Simulation summary

When Ca$_{3}$MgPNI$_{2}$ (Pm, monoclinic) is calculated with r²SCAN, the lowest optical phonon frequency at Γ (imaginary shown as negative) is 56.74 cm^-1, the mean electronic dielectric constant ε$_{∞}$ is 5.426 and the long-wavelength refractive index n$_{∞}$ averaged over polarisation directions is 2.329.